a-InGaZnO (In:Ga:Zn = 1:2:1), O atom (bonded to 3 In and 1 Ga; to 2 In and 1 Ga without the defect; 3.33 Å from the defect) at interstitial H (charge -1; as a hydroxyl; nearest metals In at 2.7 Å, In at 2.9 Å, Ga at 3.1 Å, Ga at 3.2 Å and In at 3.2 Å); LAK on r²SCAN geometries (remark: such values missed their lab check; a learned potential made the glass; metals trap two of the electrons, and in HSE06 such forms are almost never as stable as charge +1; includes a lasting rearrangement of the glass); oxygen-17 quadrupolar coupling C_Q 2.34 MHz
clean rutile SnO2 (110) surface, ordered monolayer of the phosphonic acid C11H25O4P (R-PO(OH)2 → RPO3H* + H*, R = 11-hydroxyundecyl, H* on a surface anion); r²SCAN+rVV10 on rev-vdW-DF2 geometries (remark: not checked against measurements; sensitive to the slab's thickness; a small difference, which magnifies errors; at one density or more, a proton has passed between the heads, so the equation gives their average form; at one density or more, protons moved, so the layer isn't quite the equation's product); reaction energy per additional molecule as coverage goes from 2.33 to 3.11 nm⁻² (negative if favourable) -3.1 eV
gallium zinc oxide (amorphous, 1 Ga per 5 Zn), Zn atom (with a share of the trapped electrons; neighbours O at 1.89 and 2.11 Å; nearest metal Zn at 2.40 Å; 4.18 Å from the defect) at interstitial H (charge -1; as a hydroxyl; nearest metals Zn at 2.3 Å, Zn at 2.3 Å, Ga at 2.4 Å, Zn at 2.4 Å and Zn at 2.6 Å); DFT-r2SCAN (remark: such values missed their lab check; a learned potential made the glass; it may ionize in a larger cell; metals trap two of the electrons, and in HSE06 such forms are almost never as stable as charge +1; the sign means little, as η is near 1); C_Q (e²qQ/h) of ⁶⁷Zn -42.2 MHz; asymmetry parameter η of the electric field gradient tensor 0.92
(101) face of alpha-cristobalite SiO2 with 2.4 O-bound trimethylsilyl groups and 2.4 OH groups per square nanometre, C atom (in a molecule with no bond to the surface; bonded to 3 H and C; one of 8 alike) of intact adsorbed Hf(NEt2)4, adsorbed at a surface density of 0.61 × 10¹⁴ per cm²; r²SCAN ΔSCF on r²SCAN+rVV10 geometries (remark: its lab check passed, but had no case like this; one of several forms of this termination); binding energy Eb of the carbon 1s level with respect to the vacuum level of the surface without adsorbates (calibrated to one measured line) 289.38 eV